DFT results

Task: estimate the HSE06@PBE result for a 2D sheet of InS (uniaxial strain ε_yy = +0.75%, y in-plane and ⊥ shortest lattice vector).
Answer: ionization potential (IP) 6.84 eV

Task: estimate the DFT-PBEsol result for CrHfCN [R3m] (remark: not the ground state).
Answer: formation energy per atom -0.84 eV atom⁻¹